DFT results

Ti at the Σ19 (116)[11̄0] symmetric tilt grain boundary in bcc Mo (replacing molybdenum 1.6 Å from the grain-boundary plane, one solute atom for every 0.61 nm²) was studied in r²SCAN (remark: this method missed its lab check), where its segregation energy from a substitutional site in bulk Mo (negative if bound) equals 0.05 eV.